Simulation summary

Task: estimate the PET-OMat-S (machine-learned potential) result for Tl2TeCl4I2 (I4/m) (remark: without LO-TO splitting).
Answer: highest-frequency Γ mode without LO–TO splitting 254 cm^-1

Task: estimate the rVV10 result for C3H3IN2O3 (P21/m) (at 1.5 GPa) (remark: without LO-TO splitting).
Answer: highest-frequency Γ mode without LO–TO splitting 3128 cm^-1

Q: What does PET-OMAD-S (machine-learned potential) give for In4Al2P3As3 (P3m1) (remark: without LO-TO splitting)?
A: The highest-frequency Γ mode without LO–TO splitting is 431 cm^-1.

Q: What does PET-OMat-S (machine-learned potential) give for Sc2Ru3Co (R-3m) (remark: without LO-TO splitting)?
A: The highest-frequency Γ mode without LO–TO splitting is 301 cm^-1.

Task: estimate the vdW-DF3-opt1 result for MoHgBa2O6 (Fm-3m) (remark: without LO-TO splitting).
Answer: highest-frequency Γ mode without LO–TO splitting 795 cm^-1

Q: What does PET-OMat-S (machine-learned potential) give for AlSc2YN4 (Pmmm) (remark: without LO-TO splitting)?
A: The highest-frequency Γ mode without LO–TO splitting is 630 cm^-1.

Q: What does PET-OMat-S (machine-learned potential) give for In4HgSb4S (R3m) (remark: without LO-TO splitting)?
A: The highest-frequency Γ mode without LO–TO splitting is 276 cm^-1.

Task: estimate the MACE-MPA-0 (machine-learned potential) result for Mn3Cr (Pm-3m) (remark: without LO-TO splitting).
Answer: highest-frequency Γ mode without LO–TO splitting 138 cm^-1

Q: What does PET-MAD-S 1.6 (machine-learned potential) give for Al3Sc2YN6 (Cm) (remark: without LO-TO splitting)?
A: The highest-frequency Γ mode without LO–TO splitting is 764 cm^-1.

Task: estimate the MACE-MPA-0 (machine-learned potential) result for CdCs2GeO4 (I-4) (remark: without LO-TO splitting).
Answer: highest-frequency Γ mode without LO–TO splitting 698 cm^-1

Q: What does DFT-PBEsol give for NiCaSi2 (P63/mmc) (remark: without LO-TO splitting)?
A: The highest-frequency Γ mode without LO–TO splitting is 354 cm^-1.

Task: estimate the PET-MAD-S 1.6 (machine-learned potential) result for B7Bi3As2Sb2 (R3m) (remark: without LO-TO splitting).
Answer: highest-frequency Γ mode without LO–TO splitting 680 cm^-1